Calculated properties

a-SiO2 (4.1 OH/nm²), (cyclopentadienyl)tris(dimethylamido)hafnium adsorbed on a full inhibitor layer of trimethoxy(propyl)silane (bound by Si(nPr)(OMe)3 + H* → SiC5H13O2* + CH4O; 2.8 per nm²), less one molecule per cell,, 1.45 nm² cell, gas at 10 Pa | transition-state theory on optB88-vdW//r2SCAN+rVV10 (remark: not checked against measurements; one patch of a glass that a learned potential made; the adsorbed precursor has a lower state, perhaps behind a barrier; the slab has a lower form; with estimated vibrations) | log10 θeq of the intact molecule at 250 °C, neglecting reactions -3.8